Calculated properties

Q: What does HSE06@PBE give for the (11-20) surface of LiSbTe2 (P-3m1) (4.3 Å film)?
A: The EA is 3.37 eV.

Task: estimate the LAK result for the CaMgTe2 (11-20) surface (P3m1) (t_film = 4.7 Å).
Answer: EA 2.76 eV

Task: estimate the DFT-r2SCAN result for the Al2AsP (11-20) surface (R3m) (t_film = 5.9 Å).
Answer: EA 5.12 eV

Q: What does vdW-DF2 give for a 2D form of MoSSe (Imm2) (2 ML)?
A: The EA is 4.28 eV.

Q: What does DFT-PBE give for the (11-20) surface of InAl2Sb3 (P3m1) (4.5 Å film)?
A: The EA is 3.70 eV.

Task: estimate the HSE06+D3(BJ) result for the Al2NP (11-20) surface (P3m1) (t_film = 3.5 Å).
Answer: EA 2.80 eV

Q: What does DFT-PBEsol give for a 2D form of S6Sn2Zr?
A: The EA is 5.67 eV.

Q: What does PBE+D3(BJ) give for a sheet of BaSnF4 (P4/nmm) (2 layers)?
A: The EA is 2.17 eV.

Task: estimate the r2SCAN+rVV10 result for the AlGaSb2 (11-20) surface (P3m1) (t_film = 11.0 Å).
Answer: EA 3.93 eV

Q: What does PBE+D3(BJ) give for a 2D form of Bi2Sb2SeTe5 (Cm) (2 ML) (remark: doubtful)?
A: The EA is 4.54 eV.

Task: estimate the DFT-PBE result for the (11-20) surface of InGaAsSb (R3m) (8.8 Å film).
Answer: EA 3.97 eV

Task: estimate the DFT-PBE result for the (010) surface of Au2O3 (Fdd2) (13.0 Å film).
Answer: EA 6.32 eV

Task: estimate the PBE+rVV10L result for a 2D form of GaIn5Se2Te4.
Answer: EA 3.90 eV

Task: estimate the DFT-PBE result for the (010) surface of Al3As2Sb (Imm2) (12.5 Å film).
Answer: EA 4.23 eV

Q: What does DFT-PBEsol give for the OSZn2 (110) surface (P4/mmm) (t_film = 4.7 Å)?
A: The EA is 4.46 eV.

Task: estimate the DFT-r2SCAN result for the (010) surface of NaCdSb (Pnma) (9.4 Å film).
Answer: EA 3.21 eV

Q: What does DFT-r2SCAN give for the (110) surface of chalcopyrite BeSiAs2 (I-42d) (11.3 Å film)?
A: The EA is 4.75 eV.

Q: What does HSEsol give for the InN4ScY2 (11-20) surface (R-3m) (t_film = 6.7 Å)?
A: The EA is 2.11 eV.

Q: What does DFT-PBE give for the MgO3Si (100) surface (C2/m) (t_film = 10.4 Å)?
A: The EA is 3.46 eV.

Task: estimate the DFT-r2SCAN result for the (100) surface of CuGaO2 (Pna21) (13.3 Å film).
Answer: EA 4.61 eV

Task: estimate the DFT-r2SCAN result for a sheet of TiSnS4 (C2/m) (2 layers).
Answer: EA 6.41 eV

Task: estimate the DFT (LDA) result for the Ge5Si (010) surface (Imm2) (film thickness: 12.1 Å, termination: H).
Answer: EA 3.71 eV

Q: What does PBE+D3(BJ) give for a 2D form of STeW (P-3m1) (3 ML) (remark: doubtful)?
A: The EA is 4.64 eV.

Task: estimate the DFT-r2SCAN result for the AlAs2In2Sb (010) surface (Imm2) (t_film = 8.7 Å).
Answer: EA 3.95 eV